Ba$_{4}$Pd$_{3}$Pt [Pmm2]; r²SCAN; mean net atomic charge of Ba from Bader analysis: 1.17 e; mean net atomic charge of Pd from Bader analysis: -1.10 e; mean net atomic charge of Pt from Bader analysis: -1.37 e
SrGe2O5 [Cmce]; r²SCAN; splitting of the top two valence bands: 0.00 eV
MgRuCuGa [Pmmm]; r²SCAN; EFG tensor eigenvalue V$_{zz}$ for Ga: -7.59 ×10²¹ V/m²; EFG asymmetry parameter η at the Ga site: 0.52; magnitude of the Ga quadrupole coupling constant: 31.4 MHz; highest ν$_{NQR}$(Ga): 16.4 MHz
Li$_{2}$ZnI$_{3}$Br [Pmn2$_{1}$]; r²SCAN+rVV10; E$_{hull}$: 28 meV per atom; cohesion energy: 2.68 eV per atom; calculated density: 3.97 g/cm3; formation energy E$_{f}$ calculated with spin–orbit coupling (SOC): -1.134 eV per atom
VTe4Br [C2/c]; r²SCAN+rVV10; calculated minimum direct energy gap: 0.74 eV; calculated SOC-corrected band gap: 0.37 eV
ordered Sr$_{0.5}$Ca$_{2.5}$Mn$_{2}$GaO$_{8}$ [Pm]; r²SCAN+U; elastic tensor component C$_{11}$: 247 GPa; elastic tensor component C$_{12}$: 111 GPa; elastic tensor component C$_{13}$: 78.4 GPa; elastic tensor component C$_{22}$: 210 GPa; elastic tensor component C$_{23}$: 139 GPa; elastic tensor component C$_{33}$: 260 GPa
Rb$_{2}$NaRh$_{3}$F$_{12}$ [R$\bar{3}$m]; r²SCAN; magnitude of the Na quadrupole coupling constant: 1.83 MHz; highest ν$_{NQR}$(Na): 0.914 MHz; EFG tensor eigenvalue V$_{zz}$ for Rh: -11.9 ×10²¹ V/m²; EFG asymmetry parameter η at the Rh site: 0.05
RbPdI$_{2}$Br$_{6}$ [P1]; r²SCAN+rVV10; mean Rb Bader volume: 29.9 Å³; mean Pd Bader volume: 15.5 Å³; mean I Bader volume: 44.0 Å³; mean Br Bader volume: 34.9 Å³